Calculated properties

formula, space group, functional, result
LiBa₂B₅O₁₀, "P2₁/m, No. 11", r2SCAN meta-GGA, average frequency weighted by the Li partial VDOS 473 1/cm; average frequency weighted by the Ba partial VDOS 97 1/cm; average frequency weighted by the B partial VDOS 890 1/cm; average frequency weighted by the O partial VDOS 535 1/cm
aluminium iodate, "P6₃, No. 173", r2SCAN meta-GGA, average frequency weighted by the Al partial VDOS 392 1/cm; average frequency weighted by the I partial VDOS 197 1/cm; average frequency weighted by the O partial VDOS 437 1/cm
K₂GeAs₂, "Ibam, No. 72", r²SCAN+rVV10, average frequency weighted by the K partial VDOS 104 1/cm; average frequency weighted by the Ge partial VDOS 186 1/cm; average frequency weighted by the As partial VDOS 135 1/cm
Cu2SO4, C2/c, r2SCAN meta-GGA, average frequency weighted by the Cu partial VDOS 138 1/cm; average frequency weighted by the S partial VDOS 649 1/cm; average frequency weighted by the O partial VDOS 509 1/cm
La₃Al₅O₁₂ garnet, -, r2SCAN meta-GGA, average frequency weighted by the La partial VDOS 153 1/cm; average frequency weighted by the Al partial VDOS 427 1/cm; average frequency weighted by the O partial VDOS 455 1/cm
copper magnesium rhodium oxide CuMgRhO₄, "Imma, No. 74", r2SCAN meta-GGA, DOS-weighted average phonon frequency ωav 376 1/cm; Debye temperature from the first moment of the phonon density of states 721 K; width of the widest forbidden frequency range between phonon bands 6 1/cm; vibrational zero-point energy 69.9 meV per atom; constant-volume specific heat capacity at 298 K 0.515 kJ/(kg K)
SrCuSn2, Cmcm, r2SCAN meta-GGA, average frequency weighted by the Sr partial VDOS 99 1/cm; average frequency weighted by the Cu partial VDOS 126 1/cm; average frequency weighted by the Sn partial VDOS 108 1/cm
kyanite (Al2SiO5), P-1, r2SCAN meta-GGA, average frequency weighted by the Al partial VDOS 427 1/cm; average frequency weighted by the Si partial VDOS 601 1/cm; average frequency weighted by the O partial VDOS 556 1/cm
lithium magnesium silicide Li₂MgSi, "P4̄3m, No. 215", r2SCAN meta-GGA, average frequency weighted by the Li partial VDOS 296 1/cm; average frequency weighted by the Mg partial VDOS 227 1/cm; average frequency weighted by the Si partial VDOS 221 1/cm
cesium palladium antimonide Cs₂PdSb₂, "Cmcm, No. 63", r²SCAN+rVV10, average frequency weighted by the Cs partial VDOS 53 1/cm; average frequency weighted by the Pd partial VDOS 106 1/cm; average frequency weighted by the Sb partial VDOS 103 1/cm
Ag₂MnGeS₄, "I4̄, No. 82", r2SCAN meta-GGA, average frequency weighted by the Ag partial VDOS 66 1/cm; average frequency weighted by the Mn partial VDOS 159 1/cm; average frequency weighted by the Ge partial VDOS 204 1/cm; average frequency weighted by the S partial VDOS 251 1/cm
copper mercury tin sulfide Cu₂HgSnS₄, "Pmn2₁, No. 31", r2SCAN meta-GGA, average frequency weighted by the Cu partial VDOS 112 1/cm; average frequency weighted by the Hg partial VDOS 57 1/cm; average frequency weighted by the Sn partial VDOS 139 1/cm; average frequency weighted by the S partial VDOS 252 1/cm
vanadium nickel phosphide VNiP, "Pnma, No. 62", r2SCAN meta-GGA, average frequency weighted by the V partial VDOS 224 1/cm; average frequency weighted by the Ni partial VDOS 213 1/cm; average frequency weighted by the P partial VDOS 346 1/cm
Bi8Se9, R-3m, r²SCAN+rVV10, DOS-weighted average phonon frequency ωav 97 1/cm; Debye temperature from the first moment of the phonon density of states 186 K; width of the widest forbidden frequency range between phonon bands 0 1/cm; vibrational zero-point energy 18.1 meV per atom; constant-volume specific heat capacity at 298 K 0.174 kJ/(kg K)
Hg3BeSe4, I-42m, r²SCAN+rVV10, DOS-weighted average phonon frequency ωav 152 1/cm; Debye temperature from the first moment of the phonon density of states 291 K; width of the widest forbidden frequency range between phonon bands 240 1/cm; vibrational zero-point energy 28.2 meV per atom; constant-volume specific heat capacity at 298 K 0.201 kJ/(kg K)
potassium lanthanum telluride KLaTe₂, "R3̄m, No. 166", r²SCAN+rVV10, average frequency weighted by the K partial VDOS 110 1/cm; average frequency weighted by the La partial VDOS 100 1/cm; average frequency weighted by the Te partial VDOS 88 1/cm